- InAs (F-43m) with Pb replacing 1.56% of the In atoms (2.8×10²⁰ cm⁻³), periodic doping, neutral charge state, lattice vectors held at pristine r2SCAN+rVV10 values, SOC off: TASK on r2SCAN geometries (remark: the same calculation in HSE06 missed its lab check; dopant states pin the Fermi level, so the carrier count is an estimate) computed shift in bandgap energy from the undoped to the doped crystal (host-like band edges) -0.153 eV
- protolytic elimination of HI from Ti(CH3O)I3 + CH3OH to form Ti(CH3O)2I2 in the gas phase: PW6B95-D3(BJ)//ωB97X-D3(BJ) (remark: the same calculation in ωB97M-V missed its lab check on activation energies) enthalpy of the singlet transition state relative to the separated reactants at 298 K 15.3 kJ mol⁻¹
- a-GaZnO (Ga:Zn = 1:2), H atom (neighbours Zn at 1.66 Å (which has 3 O), Zn at 1.70 Å (3 O); nearest O at 2.61 and 2.67 Å) at an O vacancy holding one H (charge -1; as H on metal; the missing O was bonded to 4 Zn; nearest metals Zn at 1.7 Å, Zn at 2.0 Å, Zn at 2.3 Å, Zn at 2.7 Å and Zn at 3.3 Å): LAK on r2SCAN geometries (remark: such values missed their lab check, which had only other elements; a learned potential made the glass; it may ionize in a larger cell; metals trap two of the electrons, and in HSE06 such forms are almost never as stable as charge +1; includes a lasting rearrangement of the glass) quadrupolar coupling C_Q(²H) 0.069 MHz, asymmetry parameter η of the electric field gradient tensor 0.29
- A-type La2O3, O interstitial complexed with the H interstitial, q = -1, O (6-fold) site, C2h symmetry: r2SCAN (remark: the structure may be metastable in r2SCAN) average H–O bond length (2 bonds of the defect H, 70-site supercell, single k-point) 1.162 Å, H···O distance from the defect's H to the nearest acceptor it faces (70-site supercell, single k-point) 1.163 Å, shortest defect bond length d_O-H from a single-k-point calculation in the 70-site supercell 1.161 Å, net μ_spin 0 μB
- aqueous [Mo(C2H6O7P2)(H2O)4]⁺, octahedral, quartet, ligand bound by 2 phosphoryl O, protonated at alcohol O and phosphoryl O ×2; ligand, in any protonation state: 1-hydroxyethane-1,1-diphosphonate: B3LYP-D4/C-PCM with no outer waters O–H bond length for the most positively charged H 0.973 Å, E_ZPE 548.2 kJ mol⁻¹, number of atoms directly bonded to the molybdenum atom 6
- a-InGaO (In:Ga = 1:2), O atom (bonded to 1 In and 2 Ga; 2.95 Å from the defect) at an O vacancy holding one H (charge +1; as H on metal; the missing O was bonded to 1 In and 3 Ga; nearest metals Ga at 1.9 Å, Ga at 1.9 Å, Ga at 2.4 Å, In at 2.7 Å and Ga at 3.2 Å): HSE06 on r2SCAN geometries (remark: such values missed their lab check; a learned potential made the glass) ¹⁷O quadrupolar coupling constant C_Q 5.76 MHz
- gallium substituting for hafnium near the interface of amorphous HfO2 on amorphous InGa3Zn2O8, 2.6 Å into the amorphous HfO2 from interface 2, at a site bonded to 6 O, Fermi level at the VBM of amorphous InGa3Zn2O8, against α-Ga and hcp Hf: r2SCAN (remark: one site in one model; not checked against measurements) E_f (q = -1) 7.09 eV
- bare Ir(111), N atom (in C4H12N2Ti; bonded to 2 C and Ti, and to Ir of the surface) of the adsorbed product of the step Ti(NMe2)3* → Ti(NMe2)2* + NMe2* (earlier: Ti(NMe2)4 dissociates at its bond to NMe2), coverage 0.98 per nm²: RPBE ΔSCF on r2SCAN+rVV10 geometries (remark: not checked against measurements; the product may have lower forms) N 1s BE shift vs. N bonded to 2 C and Ti in Ti(NMe2)4(g) (adsorbate-free surface WF added) 1.11 eV
- ceria (CeO2) [Fm-3m], Ni interstitial: HSE06 (remark: this charge state isn't settled) distance between Ni and its nearest neighbor O in the +6 charge state 1.85 Å, distance between Ni and its nearest neighbor O in the +5 charge state 1.88 Å, distance between Ni and its nearest neighbor O in the +2 charge state 2.15 Å, distance between Ni and its nearest neighbor O in the +1 charge state 2.04 Å, distance between Ni and its nearest neighbor O in the 0 charge state 2.08 Å
- hydroxylated (-111) face of monoclinic-phase HfO2 bearing 2.3 terminal and 2.3 bridging OH groups per square nanometer, O atom (in C6H14O2Ti; bonded to C and Ti) of the adsorbed product of the step O-H* + O-Ti(OiPr)3* → (O)2Ti(OiPr)2* + iPrOH (earlier: Ti(OiPr)4 binds at O-H and loses OiPr as iPrOH), at a coverage of 0.76/nm²: r2SCAN ΔSCF on r2SCAN+rVV10 geometries (remark: its lab check passed, but had no case like this; the product may have lower forms) O 1s binding energy (referenced to the vacuum level of the adsorbate-free surface, calibrated to one measured line) 536.23 eV, ΔBE(O 1s) vs. the substrate peak 1.02 eV, O 1s XPS shift due to initial-state effects, measured from the substrate's own peak 0.57 eV, core-hole screening contribution to the O 1s BE shift relative to the substrate signal 0.45 eV
- an adatom of Ag on free-standing monolayer InSe: rev-vdW-DF2 (remark: a carrier spreads over the cell; such values missed their lab check) trap level Et − Ev (+1/0) 1.02 eV, trap depth Ec − Et (+1/0) 0.44 eV, ε(+1/0) − E_vac -5.14 eV
- rutile TiO2 [P42/mnm], Rh atom occupying a Ti lattice site, q = +2, S = 3/2, approximately C2 symmetry: PBEsol on HSE06 geometries (remark: the ground state is unsure) total oxygen spin population 1.82 electrons, total rhodium spin population 1.19 electrons, total titanium spin population -0.01 electrons
- gaseous RuCl2(OH), name: dichloro(hydroxo)ruthenium: binary-encounter-Bethe (BEB) theory on G0W0 levels//ωB97X-D3(BJ) (remark: not checked against measurements; a ground state's spin is unsure) total ionization cross section at an incident electron energy of 10 eV 0.0186 Å², total ionization cross section at an incident electron energy of 12 eV 0.415 Å², total ionization cross section at an incident electron energy of 15 eV 2.23 Å², total ionization cross section at an incident electron energy of 20 eV 5.53 Å², total ionization cross section at an incident electron energy of 30 eV 9.89 Å², total ionization cross section at an incident electron energy of 50 eV 13.4 Å²
- TiN [Fm-3m], open-type step running in the [11-2] direction on the (111) facet with titanium termination, unreconstructed, step height one layer, (7 11 9) vicinal with 13.4 Å terraces, runner-up edge termination by PBEsol energy (chemical potentials midway between pure-element limits), minimum-coordination atom Ti with 2 neighbours, stoichiometric step: r2SCAN+rVV10 on rescaled PBEsol geometries (remark: run without spin, though a magnetic state lies lower; such dipoles came out smaller than the few measured ones) step dipole per period along the edge (positive values lower the work function) 1.150 D
- amorphous Ga-Zn oxide (Ga:Zn = 1:1), O atom (bonded to 2 Ga and 1 Zn; 3.42 Å from the defect) at an O vacancy (charge +2; the missing O was bonded to 2 Ga and 1 Zn; nearest metals Ga at 3.0 Å, Zn at 3.0 Å, Ga at 3.0 Å, Ga at 3.0 Å and Ga at 3.7 Å): r2SCAN (remark: not checked against measurements; a learned potential made the glass; includes a lasting rearrangement of the glass; without the cell's charged background, about 0.2 eV higher per unit of positive charge; with the core hole its sign may differ) O 1s BE shift (initial state only) vs. mean O BE of the defect-free film 0.58 eV, initial-state ΔBE(O 1s) vs. the same atom without the defect 0.36 eV
- aqueous cleavage of the Si-Ge bond of Si(OH)-Ge at a corner of a ten-atom cage cut from silicon and capped with H, as on a (111) face, with Si elsewhere (a cluster model of SiGe) by OH⁻, direct reaction in 1 M etchant without forming an adduct, 3 extra explicit solvent waters: PBE0-D3(BJ)/SMD//B3LYP-D4 (remark: this method missed its lab check; ωB97M-V's barriers for Ge and SiGe are far above those from measured etch rates) Gibbs free energy barrier at 25 °C (largest rise from the reactants or any preceding minimum) 68.3 kJ mol⁻¹, log10(k_Eyring/s⁻¹) per bond at 25 °C with 1 mol/L etchant 0.8